Calculations on Zn2Na2Si2O7 in Ama2, no. 40 with r2SCAN+rVV10 yield a calculated band gap Eg of 4.02 eV.
Calculations on the indium telluride InTe2 in P-3m1, no. 164 with r2SCAN+rVV10 yield a density ρ of 6.81 g/cm^3, an energy relative to competing phases of 118 meV/atom, a cohesive energy of 2.79 eV per atom and a density of states at the Fermi level of 0.54 per eV per atom.
With r2SCAN, we obtain for the scandium titanium nitride Sc3TiN4 in Cmmm, no. 65 a crystal elongation from the Wulff construction of 1.04, a flatness of the equilibrium crystal shape of 1, an average surface energy of the equilibrium crystal shape of 1.37 J m⁻², a 5 nm particle formation energy of -1.984 eV per atom and a sphericity of the equilibrium crystal shape of 0.81.
Calculations on a Si(P) center in indium aluminum phosphide InAl3P4 in P-43m, no. 215 with r2SCAN, against HSE06's band edges yield a depth of the donor charge transition level from the CBM of 2.22 eV, a defect acceptor level above the valence band edge of 0.77 eV and a depth of the defect's deepest level from the nearer band edge of 0.77 eV.
With r2SCAN, we obtain for Al6C3N2 in R-3m, no. 166 a G of 125 GPa and a Young's modulus (Y) of 308 GPa.
Calculations on the zirconium indium antimonide Zr10In3Sb3 in Fmm2, no. 42 with r2SCAN yield a calculated band gap Eg of 0.00 eV.
Calculations on a dilute In solute in W31In in Fm-3m with r2SCAN yield a dopant solution energy of 1.87 eV, a dopant solution energy at the solubility limit of 1.87 eV, an impurity relaxation volume Ω_rel of 3.4 Å3 and a dopant–vacancy binding energy of 0.75 eV.
Calculations on MgHgSi2As4 in I-4 with r2SCAN+rVV10 yield a magnetic moment of 0.00 μB per atom.
With r2SCAN, we obtain for the V-Cr-Ir compound VCrIr2 in P4/mmm, no. 123 a largest atomic magnetic moment of 2.55 μ_B, a magnetisation μ0M of 0.00 T, a magnitude of the spin polarisation of the Fermi-level density of states of 0.00 % and an energetic preference for ferromagnetism over the lowest-lying alternative ordering of -56 meV per magnetic atom.
Calculations on Dy3Sb5O12 in I-43m with HSE06 (remark: 4f levels left out) yield a calculated band gap Eg of 4.24 eV.
With r2SCAN+rVV10, we obtain for the silver magnesium gallium telluride AgMgGaTe3 in Cc, no. 9 a bulk modulus of 44 GPa.
With r2SCAN, we obtain for the (11-23) facet of Zr-Zn compound Zr4Zn3 in P6/mmm, no. 191 a γ_surf of 1.74 J m⁻².